Calculated properties

We ran r2SCAN on ScInO3 (space group Pna21) and found that its electron effective mass is 0.38 m_e.
When CuAuV2O6 (space group R3) is calculated with OFR2 (remark: doubtful: it relaxed to a cell whose proportions differ from the given one's by over 8%), the electron effective mass is 2.63 m_e.
We ran r2SCAN on AgZnAsSe4 (space group I-4) and found that its electron effective mass is 0.17 m_e.
We ran r2SCAN on Na2KPS4 (space group I-42m) and found that its electron effective mass is 0.71 m_e.
When La2In2Se5S (space group Cm) is calculated with rVV10, the electron effective mass is 0.41 m_e.
We ran PBEsol on Al2Ga2GeSb2Te (space group C2) and found that its electron effective mass is 0.15 m_e.
When Sn2Ge2S3Se (space group Cm) is calculated with r2SCAN (remark: doubtful: it relaxed to a cell whose proportions differ from the given one's by over 8%), the electron effective mass is 0.23 m_e.
When CuGa3P2Se2 (space group P-4m2) is calculated with WC, the electron effective mass is 0.07 m_e.